formula; symmetry; system; theory; remark; ΔE_sub [eV]
In6PAs5; #146; As-site Ge (Ge_{As}) (site 2 of 3), 1 out of 20; LDA; doubtful: it includes the strain energy of another functional's geometry; 1.18
Ga2PSb; P3m1; S substituting for Sb (site 2 of 2), 1 in 8; r2SCAN+SOC; doubtful; -0.33
Zr2Ni2Au; #127; Zr-site W (W_{Zr}), 1 out of 12; HSE06; -; 2.52
Hf4BN2; #63; N-site S (S_{N}), 1 out of 12; LDA; doubtful: it includes the strain energy of another functional's geometry; 2.29
ZnAlSiN3; #1; Al-site B (B_{Al}), 1 out of 6; MACE-MPA-0 (machine-learned potential); -; 2.11
LaRh6Se8; #148; Se-site N (N_{Se}) (3-fold site), 1 out of 16; HSE06; doubtful: it includes the strain energy of another functional's geometry; 2.15
rock-salt gallium mononitride; -; Ga-site Pt (Pt_{Ga}), 1 out of 27; r2SCAN; -; 3.27
Cs2PdBi2; #15; Cs-site Rb (Rb_{Cs}) (18-fold site), 1 out of 12; r2SCAN; -; 0.19
MgScCu2; #123; Cu-site Au (Au_{Cu}), 1 out of 16; r2SCAN; -; -1.22
HfPd; #63; Pd-site Ag (Ag_{Pd}), 1 out of 12; LDA; doubtful: it includes the strain energy of another functional's geometry; 1.63
Mg4Au3Ga; #123; Ga-site Sn (Sn_{Ga}), 1 out of 4; PBEsol; doubtful; 0.10
Cu3Sn; P63/mmc; Co substituting for Sn, 1 in 6; r2SCAN; doubtful; 0.86